crystal	case	theory	result
gaseous AlCl(NMe3)⁺	doublet, cation of: chloro(trimethylamine)aluminium	ωB97X-D3(BJ)	R_Al–Cl 2.063 angstrom; R_Al–N 1.994 angstrom; bond angle ∠(Cl–Al–N) 109 degrees
product complex for the gas-phase ligand-exchange reaction NiCl₂ + Al(CH₃)₃ → Ni(CH₃)Cl + Al(CH₃)₂Cl	triplet	ωB97X-D3(BJ)	d(Al–Cl) for the bond formed by the reaction 2.30 angstrom; MBO of the Al–Cl bond that forms in the reaction 0.60
the reactant complex of the gas-phase ligand exchange SnCl2 + Al(CH3)3 → Sn(CH3)Cl + Al(CH3)2Cl	singlet	ωB97X-D3(BJ)	d(Al–Cl) for the bond formed by the reaction 4.36 angstrom; MBO of the Al–Cl bond that forms in the reaction 0.00
gaseous AlCl2(NiPr2)⁺	doublet, cation of: dichloro(diisopropylamido)aluminium	ωB97X-D3(BJ)	aluminum–chlorine distance (centre to ligand) 2.044 angstrom; R_Al–N 1.889 angstrom; angle between two Al–Cl bonds 131 degrees; smallest angle between Al–Cl and Al–N bonds at the same Al atom 114 degrees; max. bond angle Cl-Al-N 115 degrees
gaseous AlCl(OEt)⁻	singlet, anion of: chloro(ethoxo)aluminium	ωB97X-D3(BJ)	R_Al–Cl 2.338 angstrom; R_Al–O 1.766 angstrom; bond angle ∠(Cl–Al–O) 99 degrees
protonolysis reaction Al(CH₃)₂Cl + (CH₃)₂NNH₂ → Al(CH₃N(CH₃)NH)(CH₃)₂ + HCl in the gas phase	-	ωB97X-D3(BJ)	length of the first reactant's aluminum–chlorine bond undergoing reaction 2.11 angstrom; Al–Cl Mayer bond order in the first reactant (reacting bond) 1.14; first reactant's Hirshfeld charge on aluminum 0.58 e; internuclear distance of the reacting H–N bond in the second reactant 1.01 angstrom; H–N Mayer bond order in the second reactant (reacting bond) 0.99
gas-phase ligand-exchange intermediate (reactants RhCl₃ + Al(C₂H₅)₃, products Rh(C₂H₅)Cl₂ + Al(C₂H₅)₂Cl)	singlet, with both the old and the new bonds	ωB97X-D3(BJ)	d(Al–Cl) for the bond formed by the reaction 2.18 angstrom; MBO of the Al–Cl bond that forms in the reaction 0.82
transition state of the gas-phase ligand exchange WOCl4 + Al(N(CH3)2)3 → WO(N(CH3)2)Cl3 + Al(N(CH3)2)2Cl	singlet path, step 2 of 2	ωB97X-D3(BJ)	d(Al–Cl) for the bond formed by the reaction 2.13 angstrom; MBO of the Al–Cl bond that forms in the reaction 0.99